DFT (LDA) run on Pt3SSe5, neutral Pt_Se defect (site 3 of 5) in a sheet, simulation box of 27 atoms finished: vertical distance between the top and bottom atoms = 2.727 angstrom, mean outward displacement of first-shell atoms from the defect site = 0.003 angstrom, max. displacement of host atoms = 0.033 angstrom
DFT-PBEsol run on YAl5N6 [#12] finished: computed Eg = 1.67 eV
PET-OMat-S (machine-learned potential) run on LiZrSiP [#129] finished: bulk modulus = 94 GPa
PBEsol+D3(BJ) run on Mg2Zn4S3Te3 [#8] finished: computed Eg = 0.63 eV
PBE+D3(BJ) run on phosphorus [#64], neutral V_P defect, supercell size: 24 atoms, reference: pure elements finished: formation energy E_f = 1.68 eV
DFT-PBE run on YScAlN3 [#156] finished: unit-cell edge length a = 3.209 angstrom, cell parameter along the c axis = 7.772 angstrom, theoretical density = 4.859 g/cc, mean NN distance = 2.230 angstrom, separation of the closest pair of atoms = 2.161 angstrom
AM05 run on AlB2-type scandium diboride(11-20) surface [#191], 7.8 Å thick film (remark: doubtful: it includes the strain energy of another functional's geometry) finished: E_surf = 3.39 J/m^2
DFT-PBEsol run on ordered Sn0.75Si0.25O2 [#65], N_O defect (next to 1 Si and 2 Sn), 1 out of 16 finished: ΔE_sub = 4.31 eV
DFT-PBEsol run on rutile-type vanadium(II) fluoride, neutral F_i defect, 24-atom supercell at +0.5% (001) epitaxial strain finished: net magnetic moment of the simulation cell (spin only) = 23 Bohr magnetons, maximum atom-resolved spin moment = 2.673 Bohr magnetons
DFT-PBE run on anatase TiO2 [I41/amd], (110) surface, 6.7 Å film finished: EA = 4.26 eV; vs lab value: TiO2 (anatase, I41/amd): electron affinity 4.1 eV (conduction band minimum relative to vacuum)
PBE+D3(BJ) run on BiSb3S2Te4 [Cm], Mg substituting for Sb (site 3 of 3), 1 in 9 finished: unit-cell edge length a = 7.168 angstrom, cell length b = 4.137 angstrom, cell parameter along the c axis = 19.48 angstrom, average of the 3 shortest interatomic distances from the doping site = 2.563 angstrom, ΔV/V (per-atom volumes) = -1.451 %
DFT-PBE run on PdNi3GeSi [P21/m], (010) surface, 5.6 Å film finished: E_vac − EF = 4.73 eV
SevenNet-l3i5 (machine-learned potential) run on Lu2AlGaB8 [Amm2] finished: bulk modulus = 191 GPa
DFT-PBEsol run on w-boron nitride, C_N defect, 1 out of 24 finished: unit-cell edge length a = 2.547 angstrom, cell parameter along the c axis = 4.217 angstrom, average of the 4 shortest interatomic distances from the doping site = 1.577 angstrom, ΔV/V (per-atom volumes) = 0.609 %
DFT-PBEsol run on ordered W0.5Mo0.5(010) surface [#65], 6.7 Å thick film (remark: doubtful: it includes the strain energy of another functional's geometry) finished: E_surf = 3.43 J/m^2
DFT (LDA) run on WRuO4 [#113] finished: density of states within about 0.4 eV of the Fermi energy = 0.284 states/eV per atom